{"compound": "bare NiSi(010), in the setting Pnma, whose b is the shortest axis", "system": "Cl atom (bonded to Si of the surface) of reacted SiH3Cl (split into SiH3 (on Ni and Si) and Cl (on Si)), coverage 0.89 per nm²", "method": "r²SCAN ΔSCF on r²SCAN+rVV10 geometries", "remark": "not checked against measurements; the thin slab distorts; the surface is metastable, as it has a lower form; other products may be lower", "core-level Cl 2p3/2 binding-energy shift (relative to Cl bonded to Si in gaseous SiH3Cl, after adding the adsorbate-free surface's work function) [eV]": -2.78, "initial-state part of the Cl 2p3/2 shift (relative to Cl bonded to Si in gaseous SiH3Cl, after adding the adsorbate-free surface's work function) [eV]": 0.19, "final-state (screening) part of the Cl 2p3/2 shift (relative to Cl bonded to Si in gaseous SiH3Cl, after adding the adsorbate-free surface's work function) [eV]": -2.97}
{"compound": "bare amorphous Al2O3 substrate", "system": "Cl atom (bonded to Hf; Cl-Hf 2.35 Å) of intact adsorbed HfCl4, θ = 0.90 nm⁻²", "method": "r²SCAN ΔSCF on r²SCAN+rVV10 geometries", "remark": "not checked against measurements; one small patch, and a learned potential made the glass; at best metastable, as a reacted form is lower", "core-level Cl 2p3/2 binding-energy shift (relative to Cl bonded to Hf in gaseous HfCl4) [eV]": -2.04, "initial-state part of the Cl 2p3/2 shift (relative to Cl bonded to Hf in gaseous HfCl4) [eV]": -1.15, "final-state (screening) part of the Cl 2p3/2 shift (relative to Cl bonded to Hf in gaseous HfCl4) [eV]": -0.89}
{"compound": "low-cristobalite SiO2 (101) facet carrying trimethylsilyloxy groups at 2.4/nm² and OH at 2.4/nm²", "system": "Cl atom (bonded to Ta; Cl-Ta 2.32 Å; one of 4 alike) of intact adsorbed TaCl5, θ = 0.61 nm⁻²", "method": "r²SCAN ΔSCF on r²SCAN+rVV10 geometries", "remark": "not checked against measurements; one of several forms of this termination", "core-level Cl 2p3/2 binding-energy shift (relative to Cl bonded to Ta in gaseous TaCl5, 2.27 Å from its heavy neighbour) [eV]": -2.31, "initial-state part of the Cl 2p3/2 shift (relative to Cl bonded to Ta in gaseous TaCl5, 2.27 Å from its heavy neighbour) [eV]": -1.37, "final-state (screening) part of the Cl 2p3/2 shift (relative to Cl bonded to Ta in gaseous TaCl5, 2.27 Å from its heavy neighbour) [eV]": -0.94}
{"compound": "hydroxylated monoclinic HfO2(-111) surface (2.3 terminal OH/nm², 2.3 bridging OH/nm²)", "system": "Cl atom (bonded to Hf of the surface) of reacted HCl (split into Cl (on Hf) and H (on O)), θ = 0.76 nm⁻²", "method": "PBEsol ΔSCF on r²SCAN+rVV10 geometries", "remark": "not checked against measurements; other products may be lower", "core-level Cl 2p3/2 binding-energy shift (relative to Cl bonded to H in gaseous HCl) [eV]": -4.45}
{"compound": "β-Si3N4(0001) with 6.0 NH2 and 6.0 NH per nm²", "system": "Cl atom (bonded to Ta) of intact adsorbed TaCl5, coverage 0.67 per nm²", "method": "PBEsol ΔSCF on r²SCAN+rVV10 geometries", "remark": "not checked against measurements; a bond of the surface opens", "core-level Cl 2p3/2 binding-energy shift (relative to Cl bonded to Ta in gaseous TaCl5, 2.27 Å from its heavy neighbour) [eV]": -4.73}
{"compound": "Si(100)-(2×1), with one F on each dimer atom", "system": "Cl atom (in Cl3Zr; bonded to Zr; one of 3 alike) of reacted ZrCl4 (split into Cl3FZr (with F from the slab, on F) and Cl (on Si)), coverage 0.85 per nm²", "method": "r²SCAN ΔSCF on r²SCAN+rVV10 geometries", "remark": "not checked against measurements; other products may be lower", "core-level Cl 2p3/2 binding-energy shift (relative to Cl bonded to Zr in gaseous ZrCl4) [eV]": -1.34, "initial-state part of the Cl 2p3/2 shift (relative to Cl bonded to Zr in gaseous ZrCl4) [eV]": -0.29, "final-state (screening) part of the Cl 2p3/2 shift (relative to Cl bonded to Zr in gaseous ZrCl4) [eV]": -1.05}
{"compound": "clean NiAl(110)", "system": "Cl atom (bonded to Si; one of 2 alike) of intact adsorbed SiCl2, θ = 1.08 nm⁻²", "method": "r²SCAN ΔSCF on r²SCAN+rVV10 geometries", "remark": "not checked against measurements", "core-level Cl 2p3/2 binding-energy shift (relative to Cl bonded to Si in gaseous SiCl2, after adding the adsorbate-free surface's work function) [eV]": -2.40, "initial-state part of the Cl 2p3/2 shift (relative to Cl bonded to Si in gaseous SiCl2, after adding the adsorbate-free surface's work function) [eV]": 0.03, "final-state (screening) part of the Cl 2p3/2 shift (relative to Cl bonded to Si in gaseous SiCl2, after adding the adsorbate-free surface's work function) [eV]": -2.43}
{"compound": "pristine Ru(0001)", "system": "Cl atom (bonded to 3 Ru of the surface; one of 3 alike) of reacted GeCl4 (split into ClGe (on Ru) and 3 × Cl (on Ru)), θ = 0.99 nm⁻²", "method": "PBEsol ΔSCF on r²SCAN+rVV10 geometries", "remark": "not checked against measurements; other products may be lower", "core-level Cl 2p3/2 binding-energy shift (relative to Cl bonded to Ge in gaseous GeCl4, after adding the adsorbate-free surface's work function) [eV]": -2.41}